Calculated properties

1. monoclinic CaLa$_3$Rh$_2$ in C2/m: DFT (r2SCAN) magnetic moment 0.07 μB per atom
2. tetragonal Sc$_2$PdGa in P4/mmm: DFT (r2SCAN) electrons per atom (filled shells, Ga 4p) 2.5, band centre from the Fermi level (filled shells, Ga 4p) -2.52 eV
3. BaSc2Se4 in Pnma: r2SCAN+rVV10 electron density of states mass 0.69 m_e, effective density of conduction states at 300 K 1.4e+19 per cm³, distance to the next conduction band 0.19 eV, hole mass 0.64 m_e, hole density of states mass 0.92 m_e, effective density of valence states at 300 K 2.2e+19 per cm³
4. monoclinic Sc$_4$Ru$_2$Sn$_5$ in P2/m: DFT (r2SCAN) states at the Fermi level 0.51 per eV per atom
5. triclinic Pb$_3$Fe$_2$F$_{12}$ in P-1: r2SCAN+U shifted to the HSE06 gap refractive index at long wavelengths 1.74, electronic permittivity 3.04, refractive index at 589 nm 1.77, birefringence at long wavelengths 0.018, birefringence at 589 nm 0.018, Abbe number 35
6. orthorhombic strontium chlorite in Ccce: r2SCAN+rVV10 mean Bader charge (Sr) 1.68 e, mean Bader charge (Cl) 1.01 e, mean Bader charge (O) -0.92 e
7. hexagonal ZrCu$_2$Zn$_9$ in P6/mmm: DFT (r2SCAN) states at the Fermi level per eV per atom of its element (Zr 4d) 0.94, states at the Fermi level per eV per atom of its element (Cu 3d) 0.043, states at the Fermi level per eV per atom of its element (Zn 3d) 0.006
8. tetragonal MnZn$_4$Po$_5$ in I-4: r2SCAN+rVV10 sizes of spin moments (with spin-orbit coupling, Mn) 4.41 μB